Simulation summary

Within r2SCAN, Sc2GeTe (P63/mmc) (+1.2% uniaxial strain along [11-20]) (remark: without LO-TO splitting) is found to have an ω_max(Γ) of 268 cm^-1.
Within HSE06+D3, BeSe (P4/nmm) (-1% uniaxial strain along [100]) is found to have a computed minimum vertical band gap of 3.536 eV, an E_strain of 0.840 meV per atom and a tension-positive uniaxial stress of -1.349 GPa. Measurements on unstrained BeSe (zincblende, F-43m) find a smallest direct gap of 5.5 eV (direct gap at zone centre).
Within r2SCAN, CuAu-ordered CuInS2 (P-4m2) (+3% biaxial strain in the (110) plane, other dimensions held) is found to have a frequency of the lowest Γ-point optical mode (negative values denote imaginary frequencies) of 66.57 cm^-1.
monoclinic AlGaSTe2 (Cc, monoclinic) was studied in PBEsol, where its static dielectric constant equals 11.5.